transition-state theory on HSE06-D3(BJ)//r²SCAN+rVV10 run on non-crystalline HfO₂ with 6.7 surface OH groups per square nanometer, reaction HfCl4 → HfCl3* + Cl* at a full inhibitor layer of 1-hexyne (bound by BuCCH + OH* → C6H9* + H2O; 5.0 per nm²), less one molecule per cell,, 1.19 nm² periodic slab, gas held at 10 Pa (remark: not checked against measurements; from a constrained structure, not a true saddle; one patch of a glass that a learned potential made; the product can fall back, so it assumes a further step that takes 1 s; the top may be a constrained point on the way into the layer; with estimated vibrations) finished: log10 of the net rate per site in s⁻¹, ignoring competing reactions (150 °C) = 2.3, log10 of the net rate per site in s⁻¹, ignoring competing reactions (250 °C) = 1.4, log10 of the net rate per site in s⁻¹, ignoring competing reactions (350 °C) = -0.8